{"formula": "O-vacancy defect near the interface between SiO2 and GaN(1-100)", "case": "4.5 Å from interface 1 in a-SiO2, coordinated by 2 Si", "xc": "TASK", "remark": "one site in one model; not converged with the cell's size; the same calculation in HSE06 missed its lab check", "transition level above valence band of GaN (+2/0) [eV]": 0.71}
{"formula": "(V_N + F) near the interface of polar-oriented GaN with overlying Si3N4", "case": "GaN(0001)/a-Si3N4, Ga face, interface 1, distance 5.1 Å into a-Si3N4", "xc": "r²SCAN", "remark": "one site in one model; a metastable level in HSE06; includes a wider rearrangement of the stack; the same calculation in HSE06 missed its lab check", "transition level above valence band of GaN (+1/0) [eV]": 1.86}
{"formula": "(V_N + H) near the interface of GaN(0001) with overlying Al2SiO5", "case": "0.8 Å deep in GaN, interface 2, N-face (000-1) GaN/Al2SiO5", "xc": "TASK", "remark": "one site in one model; the passivant doesn't stay bonded at the defect; includes a wider rearrangement of the stack; its depth differs with its charge; the same calculation in HSE06 missed its lab check", "transition level above valence band of GaN (+2/0) [eV]": 1.87}
{"formula": "Ca_Ga substitutional defect near the Al2O3/GaN(0001) interface", "case": "3.3 Å deep in GaN, interface 1, Ga-face (0001) GaN/Al2O3", "xc": "r²SCAN", "remark": "one site in one model; a metastable level in HSE06; the same calculation in HSE06 missed its lab check", "transition level above valence band of GaN (0/-1) [eV]": 0.33}